Computed values

We ran RPBE//rev-vdW-DF2 on surface-bound CCCC on aluminum-terminated Al₃Ti(110) (remark: the same calculation in rev-vdW-DF2 missed its lab check) and found that its formation energy (against CH4(g) and H2(g)) is 8.37 eV.